{"compound": "Si(100)(2×1) with two Cl atoms per dimer (one on each Si)", "system": "etch step (*Si)2(*SiCl)SiCl + HF(g) → (*Si)2(*SiCl)SiF + HCl(g) (HF replacing Cl), simulation box with 1.18 nm² in-plane area", "method": "HSE06-D3(BJ)//r²SCAN+rVV10", "remark": "its k-points omit Γ, so the gap may be too wide", "lowest unoccupied level of the slab (after the step, with any gaseous product gone, relative to vacuum) [eV]": -4.66}